According to DFT-r2SCAN, TiPtAg intermetallic in #129 has a near-Fermi-level density of states (DOS, window half-width ≈ 0.2 eV) of 0.415 states/eV per atom, an isotropically averaged Drude plasma energy of 3.818 eV, a free-carrier plasma energy in the ab plane of 4.137 eV, a ħω_p,c of 3.085 eV, a bulk resistivity × MFP, directional mean of 16.48 10⁻¹⁶ Ω m² and a (ρλ)_ab of 14.30 10⁻¹⁶ Ω m². At the optB88-vdW level, W2S in P4/nmm (on the lattice of Nb2S) shows a near-Fermi-level density of states (DOS, window half-width ≈ 0.2 eV) of 0.903 states/eV per atom.